Computed values

LiNbO3-type lithium metatantalate, Ti_Li
functional: HSE06
remark: this method missed its lab check
highest stable charge: 3 e
lowest stable charge: -1 e

a-InGaZnO₄ at a low density of 4.75 g/cm³, O atom (bonded to 1 In, 1 Ga and 1 Zn; 3.18 Å from the defect) at an O vacancy (charge 0; the missing O was bonded to 2 In and 1 Ga; nearest metals Ga at 1.6 Å, In at 1.8 Å, In at 2.4 Å, Ga at 3.4 Å and In at 3.6 Å)
functional: r²SCAN
remark: not checked against measurements; a learned potential made the glass; with the core hole its sign may differ
initial-state O 1s binding-energy shift (relative to its element's mean in the defect-free film): 0.07 eV
initial-state O 1s binding-energy shift (relative to the same atom without the defect): -0.29 eV

cubic Rh (elemental rhodium) [#225], Sᵢ, most stable site, S next to 6 Rh
functional: r²SCAN
vibrational energy ħω of S in the fixed host (lowest of three modes): 57 meV
vibrational energy ħω of S in the fixed host (middle of three modes): 57 meV
vibrational energy ħω of S in the fixed host (highest of three modes): 57 meV

Si₂N₂O with an amorphous structure, reaction Si-O + H2O → Si-OH + H-O of one molecule with one Si-O bond, at one 1.64 Å bond picked as typical, with the attacked Si bonded to 1 O and 3 N, and the leaving O to 2 Si at an angle of 114° to the bond
functional: PBE0-D3(BJ) on r2SCAN+rVV10 geometries
remark: the same calculation in r2SCAN+rVV10 missed its lab check on reaction energies; a learned potential made the glass; other bonds change too; the attacked bond doesn't fully break
reaction energy (from the free gas and the empty glass, negative if favourable): 1.21 eV

the gas-phase reaction Al(CH3CH(CH2)CH3)2I → AlH(CH3CH(CH2)CH3)I + CH3C(CH2)CH3
functional: r2SCAN+rVV10//PBE0-D3(BJ)
remark: the same calculation in ωB97M-V missed its lab check on main-group barriers; the saddle lies below the separated products
activation enthalpy at 298 K (one step): 87.6 kJ/mol

gaseous W(CO)4(N2), name: tetracarbonyl(dinitrogen)tungsten
functional: ωB97X-D3(BJ)
largest C-W-N angle: 176 degrees

F-covered NiAl(110) at a coverage of 17.3 F atoms/nm², starting from the clean surface, 0.92 nm² cell
functional: r2SCAN+rVV10
remark: a rebuilt layer, which a real surface needn't reach; this method missed its lab check on level shifts
work function: 5.43 eV
change in work function from the unmodified surface: 0.55 eV

gaseous Zn(GeH3)Cl, name: chloro(germyl)zinc
functional: r2SCAN-D4//ωB97X-D3(BJ)
remark: not checked against measurements
vertical ionization energy: 10.25 eV
adiabatic ionization energy: 9.67 eV
adiabatic electron affinity: 0.80 eV
anion vertical detachment energy: 1.81 eV

Br₂ adsorption complex on clean Mo(110), coverage 0.89 per nm², reacted: split into 2 × Br (on Mo), 1 Br-Br bond opened
functional: rev-vdW-DF2
remark: the same calculation in r2SCAN+rVV10 missed its lab check
reactive adsorption energy from the gas (negative if exothermic): -5.63 eV

H_i defect in amorphous In-Ga oxide, cation ratio In:Ga = 2:1, mean over sites
functional: HSE06 (relaxed in HSE06)
remark: a learned potential made the glass; not checked against measurements; in r2SCAN it would probably ionise first at some sites
lowest single-hop barrier (charge -1, H moves among the metals): 0.80 eV

amorphous In-Ga-Zn-O (In:Ga:Zn = 1:1:2), O atom (bonded to 2 Ga and 2 Zn at 1.89 to 2.09 Å), defect-free, quenched sample 6
functional: r2SCAN with semicore states
remark: such values missed their lab check; a learned potential made the glass
quadrupole coupling C_Q of ¹⁷O: 2.17 MHz

clean (111) surface of copper, inhibitor layer of butylphosphonic acid (bound by BuPO3H2 → PC4H10O3* + ½ H2), 1.48 nm² cell, 0.7 molecules per nm²
functional: r2SCAN+rVV10
fraction of the surface covered by the molecules' van der Waals spheres: 0.27
diameter of the widest opening: 8.8 Å
mean height of the molecules' top atoms above the surface: 5.1 Å